As measured, unstrained GaTe (C2/m) has a band gap of 1.69 eV (298 K).
Task: estimate the rSCAN result for rock-salt GaTe (uniaxial strain ∥ [001]: +1.5%).
Answer: calculated band gap 0.00 eV